DFT results

Formula; Symmetry; Functional; Result
Mg2TiSiO6; R3; SevenNet-0+D3(BJ) (machine-learned potential); "shear modulus (VRH average) 88.51 GPa; Hill-averaged Young's modulus 227.3 GPa; elastic modulus C11 333.2 GPa; elastic modulus C12 145.8 GPa; elastic modulus C13 89.44 GPa; elastic modulus C33 281.1 GPa"
Fe5Zn3Cr4O16; C222; PBE+U; "a-axis lattice constant 8.489 Å; b-axis length 8.559 Å; lattice parameter c 8.518 Å"